DFT results

BaGe in Cmcm by r²SCAN => D<sub>calc</sub> 5.27 g/cc, formation energy ΔE<sub>cp</sub> relative to the most competing phases -30 meV atom⁻¹, E<sub>coh</sub> per atom 3.67 eV per atom, D(E<sub>F</sub>) 0.22 per eV per atom
ZrOsB in I41/amd by r²SCAN => D<sub>calc</sub> 12.00 g/cc, E<sub>coh</sub> per atom 7.06 eV per atom, D(E<sub>F</sub>) 0.477 per eV per atom
D03 Fe<sub>3</sub>Ga in Fm-3m by r²SCAN => D<sub>calc</sub> 8.10 g/cc, formation energy ΔE<sub>cp</sub> relative to the most competing phases 65 meV atom⁻¹, E<sub>coh</sub> per atom 4.27 eV per atom, D(E<sub>F</sub>) 1.19 per eV per atom
Sc3Hf3BeGe2 in P-62m by GGA-PBEsol => D<sub>calc</sub> 8.02 g/cc, formation energy ΔE<sub>cp</sub> relative to the most competing phases 125 meV atom⁻¹, D(E<sub>F</sub>) 1.27 per eV per atom
Mg<sub>4</sub>HgAl<sub>2</sub>Te<sub>4</sub>Se<sub>4</sub> in I-4m2 by r2SCAN+rVV10 => D<sub>calc</sub> 4.34 g/cc, formation energy ΔE<sub>cp</sub> relative to the most competing phases 80 meV atom⁻¹, E<sub>coh</sub> per atom 3.34 eV per atom
Lu2Hf2Ti2Ga3N3 in Cmc21 by r²SCAN => D<sub>calc</sub> 9.66 g/cc, formation energy ΔE<sub>cp</sub> relative to the most competing phases 57 meV atom⁻¹, E<sub>coh</sub> per atom 5.75 eV per atom, D(E<sub>F</sub>) 0.38 per eV per atom
Ta<sub>3</sub>NiB<sub>5</sub> in P-62c by r²SCAN => D<sub>calc</sub> 12.30 g/cc, E<sub>coh</sub> per atom 7.33 eV per atom, D(E<sub>F</sub>) 0.125 per eV per atom
YHf<sub>7</sub>TaAl<sub>3</sub> in P4mm by r²SCAN => D<sub>calc</sub> 10.79 g/cc, E<sub>coh</sub> per atom 5.78 eV per atom, D(E<sub>F</sub>) 0.913 per eV per atom
NaMgZnAlS4 in I-4 by r²SCAN => D<sub>calc</sub> 2.54 g/cc, formation energy ΔE<sub>cp</sub> relative to the most competing phases 41 meV atom⁻¹, E<sub>coh</sub> per atom 3.79 eV per atom
TaTe in Pnma, non-spin-polarized by r2SCAN+rVV10 => D<sub>calc</sub> 11.79 g/cc, E<sub>coh</sub> per atom 5.54 eV per atom, D(E<sub>F</sub>) 0.30 per eV per atom
TaRu4Al3 in Im-3m by r²SCAN => D<sub>calc</sub> 9.95 g/cc, formation energy ΔE<sub>cp</sub> relative to the most competing phases 27 meV atom⁻¹, E<sub>coh</sub> per atom 6.24 eV per atom, D(E<sub>F</sub>) 0.47 per eV per atom
HgCdS<sub>2</sub> in I-42d by r2SCAN+rVV10 => D<sub>calc</sub> 6.19 g/cc, formation energy ΔE<sub>cp</sub> relative to the most competing phases 26 meV atom⁻¹, E<sub>coh</sub> per atom 2.54 eV per atom